DFT results

Calculations on an O atom (neighbours Ga at 1.88 Å (which has 5 O), Ga at 2.02 Å (6 O), In at 2.17 Å (6 O), In at 2.33 Å (6 O); 2.68 Å from the defect) at an O vacancy (charge +2; the missing O was bonded to 1 In and 2 Ga; nearest metals Ga at 2.1 Å, In at 2.1 Å, Ga at 2.2 Å, Ga at 2.6 Å and Ga at 3.4 Å) in a-In-Ga-O (cation ratio In:Ga = 1:2) (1 eV broadening, energy scale calibrated to ZnO's measured peak) with r2SCAN with a full core hole (remark: not checked against measurements; a learned potential made the glass; includes a lasting rearrangement of the glass) yield a peak cross-section of the O K-edge absorption (1st of 3 peaks) of 1.13 Mb, a peak cross-section of the O K-edge absorption (2nd of 3 peaks) of 0.63 Mb and a peak cross-section of the O K-edge absorption (3rd of 3 peaks) of 0.65 Mb.

Calculations on Mn on Si's site in 4H-SiC [P63mc] (4H polytype, quasi-cubic (k) Si site, charge -1, 4 unpaired electrons, no free-carrier scattering, 1e20 defects/cm³) with PBEsol (partly with r2SCAN force constants) + T-matrix and Boltzmann transport (remark: the same calculation in r2SCAN missed its lab check on dopants that give free carriers; the defect's scattering is probably a little low; leaves out scattering by the defect's spin or reorientation; rough, as its electronic state depends on the k-points; rough, as an atom is too loosely held to be harmonic; sensitive to a small gap between the defect's levels) yield a mean phonon-defect scattering rate from the force-constant change alone (2 THz) of 53 ns⁻¹, a mean phonon-defect scattering rate from the force-constant change alone (3 THz) of 46 ns⁻¹, a mean phonon-defect scattering rate from the force-constant change alone (4 THz) of 45 ns⁻¹, a mean phonon-defect scattering rate from the force-constant change alone (6 THz) of 150 ns⁻¹, a mean phonon-defect scattering rate from the force-constant change alone (8 THz) of 150 ns⁻¹ and a mean phonon-defect scattering rate from the force-constant change alone (12 THz) of 110 ns⁻¹.

With harmonic transition-state theory on r2SCAN+rVV10//rev-vdW-DF2, we obtain for the reaction MoI4* → MoI3* + I* on Si-terminated tetragonal MoSi2(112) precovered with 4.0 N(CH3)2 per nm² (1.24 nm² cell) (remark: the same calculation in rev-vdW-DF2 missed its lab check on clean surfaces' barriers; the saddle has no imaginary mode on a rigid slab; the layer rearranges into a higher form than its reference, and a lower one may exist; may be too fast, as any rise to the separated fragments isn't counted) a log10 of the reaction probability per collision from the gas (300 °C, if the layer doesn't block it) of -4.8.

Calculations on the gas-phase ion-pair formation e⁻ + GaCl2(hmds) → GaCl2⁻ + hmds⁺ (rearranged) + e⁻ (hmds: bis(trimethylsilyl)amido) with r2SCAN-D4//ωB97X-D3(BJ) (remark: not checked against measurements) yield a thermochemical threshold energy at 0 K of 6.53 eV.

With ωB97M-V/SMD//B3LYP-D4, we obtain for Si-Si bond cleavage in SiF3-SiH2F (a cluster model of silicon) by OH⁻ in aqueous solution (3 further explicit waters, etchant at 1 mol/L, associative path) (remark: this method missed its lab check) a gas-phase electronic part of the Gibbs energy barrier at 25 °C of 45.8 kJ/mol, a continuum solvation part of the Gibbs energy barrier at 25 °C of 34.5 kJ/mol, a zero-point part of the Gibbs energy barrier at 25 °C of -5.4 kJ/mol, a thermal enthalpy part of the Gibbs energy barrier at 25 °C of -1.6 kJ/mol and an entropic (-TΔS) part of the Gibbs energy barrier at 25 °C of 3.2 kJ/mol.

Calculations on an O atom (bonded to 1 Ga and 3 Zn at 1.88 to 2.14 Å) in a-Ga-Zn-O (cation ratio Ga:Zn = 1:1) (defect-free, quenched sample 7) with DFT (r2SCAN) (remark: such values missed their lab check; a learned potential made the glass; the sign means little, as η is near 1) yield a quadrupole coupling C_Q of ¹⁷O of 1.68 MHz and a field-gradient asymmetry η of 0.92.

With optB88-vdW//rev-vdW-DF2, we obtain for the cyclic fragment cyclo[CH2CH2CH2CH2CH2CH2] adsorbed at the Si/Ti-terminated (131) facet of C54-TiSi2, with a < b < c (remark: the same calculation in rev-vdW-DF2 missed its lab check) an adsorption energy (negative if bound) of -0.90 eV and a formation energy (against CH4(g) and H2(g)) of 2.93 eV.

With DFT (r2SCAN), we obtain for a chlorine substitutional on selenium (ClSe) in ZnSe (charge +1) a Bader charge of Zn (mean over 4 atoms 2.6 Å from the defect's centre) of 0.84 e and a Bader charge of Se (mean over 11 atoms 4.0 Å from the defect's centre) of -0.79 e.

With PBEsol on HSE06 geometries, we obtain for the lithium-nitrogen pair (LiZn–NO) in ZnO (charge -1, spin 1/2, about C3v symmetry) a net spin on all the Li atoms of 0.04 electrons, a net spin on all the N atoms of 0.75 electrons, a net spin on all the O atoms of 0.13 electrons and a net spin on all the Zn atoms of 0.08 electrons.

With r2SCAN-D4/SMD//B3LYP-D4 with no outer waters and a literature proton hydration energy, we obtain for the aqueous [Cu(C5H8NO2)(H2O)4]⁺/[Cu(C5H8NO2)(H2O)] couple (one e⁻ consumed, 3 H2O released) (ligand, in any protonation state: L-prolinate) (remark: the same calculation in ωB97M-V/SMD missed its lab check; the method's mean absolute error on like measurements is 0.26 V) a standard reduction potential vs SHE of -0.16 V.

With DFT (r2SCAN), we obtain for an O atom (bonded to 2 Ga and 2 Zn; to 2 Ga and 1 Zn without the defect; 2.56 Å from the defect) at an O vacancy holding one H (charge -1; as H on metal; the missing O was bonded to 2 Ga and 1 Zn; nearest metals Ga at 1.4 Å, Ga at 1.8 Å, Zn at 2.8 Å, Ga at 3.2 Å and Ga at 3.3 Å) in amorphous Ga-Zn oxide (Ga:Zn = 5:1) (remark: not checked against measurements; a learned potential made the glass; metals trap two of the electrons; without the cell's charged background, about 0.2 eV higher per unit of positive charge; with the core hole its sign may differ) an initial-state O 1s binding-energy shift (relative to its element's mean in the defect-free film) of 0.16 eV and an initial-state O 1s binding-energy shift (relative to the same atom without the defect) of 0.43 eV.

With detailed balance with unit sticking on optB88-vdW//rev-vdW-DF2, we obtain for Al(CH3CH(CH2)CH3)2(EtCp) adsorbed on Al-terminated Ni2Al3(10-11) (remark: the same calculation in rev-vdW-DF2 missed its lab check on binding energies; an adsorbate's ring lies on the surface, and has nearly left its metal) a log10 of the desorption rate constant in s⁻¹ (200 °C) of -4.5, a log10 of the desorption rate constant in s⁻¹ (300 °C) of -0.2 and a log10 of the desorption rate constant in s⁻¹ (400 °C) of 2.7.